{"compound": "Pt8Al", "space_group": "#139", "system": "-1% uniaxial strain along [001]", "method": "LDA", "volume per atom [Å³/atom]": 14.6}
{"compound": "NbVIr10", "space_group": "#12", "system": "on the lattice of ZrNbIr10", "method": "HISS", "computed energy gap [eV]": 0.00}